Simulation summary

At the r2SCAN meta-GGA level, a (310)-oriented surface of W₂FeB₂ [No. 71] shows a work function of 4.8 eV.
According to HSE06+D3, LiLa₂FeO₆ [No. 148] has a net spin moment of 0.0 μ_B/atom.
According to r2SCAN meta-GGA, Mn₄NiBi₂ [No. 140] has a maximum atomic magnetic moment μ_max of 3.82 Bohr magnetons, a Js of 1.38 T, a magnitude of the spin polarisation of the Fermi-level density of states of 99 % and an energy gain of the FM state over the most stable alternative spin configuration of 58 meV per magnetic atom.
According to r2SCAN (on a learned potential's structures, which DFT didn't relax again where its forces were small, with any size correction from that potential's own relaxations), MgS [No. 83] (ion: Cu, by: interstitial, directions: 1) (remark: here with no correction for the supercell's size) has a lowest energy barrier for long-range migration of interstitial Cu of 2.01 eV.